At the r²SCAN+rVV10 level, NaNiPtSi3 in P-3m1 shows a bulk modulus of 53 GPa. According to DFT-r2SCAN, Pa2Ni9P in Immm has a bulk modulus of 203 GPa. According to r²SCAN+rVV10, Rb₂Ni₉In₈Ga₃ in R3̄m has a bulk modulus of 44 GPa. At the r²SCAN+rVV10 level, Si₃C₅ in P4̄3m shows a bulk modulus of 254 GPa. At the DFT-r2SCAN level, Ti₃Ru₆AlGe₂ in Immm shows a bulk modulus of 242 GPa. At the DFT-r2SCAN level, NaSc₉N₉ in P4/mmm shows a bulk modulus of 138 GPa. At the DFT-r2SCAN level, Y₃Ir₃Si in C2/m shows a bulk modulus of 116 GPa. At the r²SCAN+rVV10 level, AgCu₂SbS₄ in I4̄2m shows a bulk modulus of 73 GPa. At the DFT-r2SCAN level, CaY2MgAl2Hf2O12 in I-42d shows a bulk modulus of 150 GPa. According to DFT-r2SCAN, Gd4Au2O9 in Pbcn has a bulk modulus of 134 GPa. At the r²SCAN+U level, Cr2MoO6 in P321 shows a bulk modulus of 206 GPa. At the r²SCAN+U level, NiCr2Si2O8 in P21/c shows a bulk modulus of 151 GPa.